| crystal | theory | result |
|---|---|---|
| gas-phase reaction Sb(NMe2)3 + NH3 → Sb(NH2)(NMe2)2 + HNMe2 | PBE0-D3(BJ) | magnitude of the transition state's imaginary frequency 1007 cm-1; N-H distance in the transition state (breaking bond) 1.386 Å; Sb-N distance in the transition state (breaking bond) 2.216 Å; N-H distance in the transition state (forming bond) 1.202 Å; Sb-N distance in the transition state (forming bond) 2.433 Å |
| the gas-phase reaction Ru(EtCp)2 + HF → Ru(EtCp)F + EtCpH | PBE0-D3(BJ) | magnitude of the transition state's imaginary frequency 973 cm-1; F-H distance in the transition state (breaking bond) 1.177 Å; Ru-C distance in the transition state (breaking bond) 2.921 Å; C-H distance in the transition state (forming bond) 1.346 Å; Ru-F distance in the transition state (forming bond) 2.148 Å |
| gas-phase reaction Si(NHEt)(NMe2)3 → SiH(NMe2)3 + HN=CHMe | PBE0-D3(BJ) | magnitude of the transition state's imaginary frequency 492 cm-1; C-H distance in the transition state (breaking bond) 1.950 Å; Si-N distance in the transition state (breaking bond) 1.915 Å; Si-H distance in the transition state (forming bond) 1.658 Å |
| gas-phase reaction P(OEt)3 + NH3 → P(NH2)(OEt)2 + EtOH | PBE0-D3(BJ) | magnitude of the transition state's imaginary frequency 114 cm-1; N-H distance in the transition state (breaking bond) 1.641 Å; P-O distance in the transition state (breaking bond) 1.996 Å; O-H distance in the transition state (forming bond) 1.009 Å; P-N distance in the transition state (forming bond) 1.885 Å |